According to r2SCAN+rVV10, AlTeSe4 [P2/m] has a ρλ product along the least favorable axis of 73.3 ×10⁻¹⁶ Ω m².

According to DFT-r2SCAN, Pt4Pd4Mn [No. 139] has an absorptive part of the interband relative permittivity at 3 eV of 16 and an absorptive part of the interband relative permittivity at 5 eV of 4.7.

According to DFT-r2SCAN, Pd12Mn3V [No. 123] has a DOS at the Fermi level of 0.79 per eV per atom.

According to DFT-r2SCAN, Mg4ScSr [No. 216] has an absorptive part of the interband relative permittivity at 0.5 eV of 94, an absorptive part of the interband relative permittivity at 0.75 eV of 77, an absorptive part of the interband relative permittivity at 1 eV of 33, an absorptive part of the interband relative permittivity at 1.25 eV of 13, an absorptive part of the interband relative permittivity at 1.5 eV of 6.9 and an absorptive part of the interband relative permittivity at 2 eV of 8.6.

According to r2SCAN+U+rVV10, C4H16Cl2CuN4O8 [No. 2] has a saturation magnetization of 0.038 T.

According to DFT-r2SCAN, Al5Y4Sr [No. 123] has an absorptive part of the interband relative permittivity at 0.5 eV of 28, an absorptive part of the interband relative permittivity at 0.75 eV of 18, an absorptive part of the interband relative permittivity at 1 eV of 22, an absorptive part of the interband relative permittivity at 1.25 eV of 26, an absorptive part of the interband relative permittivity at 1.5 eV of 36 and an absorptive part of the interband relative permittivity at 2 eV of 26.

According to DFT-r2SCAN, Mg4RhAg2 [R-3m] has a hyperbolic spectral bandwidth Δ(ħω) of 0.00 eV and a mean imaginary part of the interband dielectric function from 800 to 2500 nm of 30.

According to DFT-r2SCAN, Rh4Sr3Sb4 [No. 71] has an absorptive part of the interband relative permittivity at 3 eV of 7.6 and an absorptive part of the interband relative permittivity at 5 eV of 6.1.

At the r2SCAN+rVV10 level, SnIn2Te4 [No. 82] shows a principal component of the electric field gradient at the tin site of 7.09 ×10²¹ V/m², a η of the EFG at Sn of 0.00, a principal component of the electric field gradient at the tellurium site of -20.9 ×10²¹ V/m² and a η of the EFG at Te of 0.80.

According to r2SCAN+U, Fe2V3O8 [Cmc21] has an average Bader charge of Fe of 1.89 e, an average Bader charge of V of 2.03 e and an average Bader charge of O of -1.23 e.

According to r2SCAN+rVV10, CuRb4CsSb2 [No. 166] has an electron density-of-states effective mass of 0.22 m₀, an effective density of states for electrons at T = 300 K of 2.6e+18 per cm³, an energy separation between the two lowest conduction bands of 1.03 eV, an effective mass of holes of 1.3 m₀, a m*_DOS,h of 4.4 m₀ and a hole effective density of states (Nv) at 300 K of 2.4e+20 per cm³.

According to DFT-r2SCAN, Ag3Mg4 [No. 148] has a V/N of 18 Å^3/atom.